Simulation summary

With r²SCAN+D3(BJ), we obtain for HfTiV2Se8 in C2/m a volume of 21.9 Å³/atom.
Calculations on AsS2 in P-3m1 with rev-vdW-DF2 yield a bulk modulus of 42 GPa.
Calculations on a neutral vacant Nb site (Va_Nb) (15-fold site) in Nb5GaSn2 in C2/c (32-atom cell) with HSE03 yield a density of states within about 0.4 eV of the Fermi level of 0.527 states/eV per atom.
With HSE, we obtain for Si on the Al site (Si_Al) in AlTaC2 in P3m1 (1 in 9) a density of states within about 0.4 eV of the Fermi level of 0.066 states/eV per atom.